1. ε-FeSi (space group P213), +2% biaxial strain in the (111) plane: GW (G0W0 from PBE) (remark: doubtful: the step to a band edge, which was taken from another method's bands, may not hold here) calculated band gap 0.15 eV [measured: unstrained FeSi (ε, B20, P213): band gap = 0.06 eV]
2. trigonal PbAl2TiO6 (space group P-3m1, no. 164): vdW-DF-cx calculated band gap 0.00 eV
3. monoclinic TaNbP2 (space group Cm, no. 8): HSE (remark: doubtful: the step to a band edge, which was taken from another method's bands, may not hold here) calculated band gap 0.00 eV
4. monoclinic Ca2VN3 (space group C2/c, no. 15), +0.75% (001) biaxial strain: HSE calculated band gap 2.75 eV
5. monoclinic BiSbGa2Te6 (space group Pm, no. 6), -2.25% strain along [010], no Poisson relaxation: PBE+D3(BJ) calculated band gap 0.00 eV
6. tetragonal CdSnO2 (space group P4mm, no. 99), lattice parameters set to ZnSnO2 values: HSE06@PBE calculated band gap 1.03 eV
7. W4Se7Te (space group Pm), +0.8% biaxial strain in the (001) plane: HSE06@PBE calculated band gap 1.29 eV
8. Pb2HfTiO6 (space group P4/mmm), at 5 GPa: GGA-PBE calculated band gap 1.70 eV
9. α-lithium aluminum hexahydride, +1% uniaxial strain parallel to [0001]: AM05 calculated band gap 3.35 eV
10. cubic CSiO4 (space group F-43m, no. 216): rSCAN calculated band gap 6.26 eV
11. La2ScLuO6 (space group P3m1), on the lattice of La2YLuO6: revPBE calculated band gap 3.45 eV
12. trigonal cadmium silicon arsenide (space group P3m1, no. 156): DFT-LDA calculated band gap 0.00 eV [measured: CdSiAs2 (chalcopyrite, I-42d): band gap = 1.6 eV (298 K)]